Calculated properties

[r²SCAN+rVV10] R-3 Mo3Te4(01-12) grown on F-43m BN(110): shortest distance across = 2.69 Å, interface dipole = -0.269 eV
[r²SCAN+rVV10] P63/mmc Zr3Al3C5(0001) grown on P4/nmm SrHCl(001), coincidence cell 2: shortest distance across = 2.47 Å, interface dipole = 0.438 eV
[r²SCAN+rVV10] Fm-3m Au(111) grown on P63/mmc Na3As(0001): shortest distance across = 2.91 Å, interface dipole = 2.77 eV
[r²SCAN+rVV10] P63/mmc Pm(0001) grown on Pnnm CaBr2(110): shortest distance across = 2.94 Å, interface dipole = -0.437 eV
[r²SCAN+rVV10] Fm-3m Ca(111) grown on Pnma LaYO3(110): shortest distance across = 2.23 Å, interface dipole = 2.17 eV
[r²SCAN+rVV10] Im-3m Ta(110) grown on P63mc AlN(10-10): shortest distance across = 2.17 Å, interface dipole = 1.18 eV
[r²SCAN+rVV10] P63/mmc Sr(0001) grown on P63/mmc AuSn(0001): shortest distance across = 3.05 Å
[r²SCAN+rVV10] P41212 Ti5Si4(001) grown on F-43m SiC(100): shortest distance across = 1.89 Å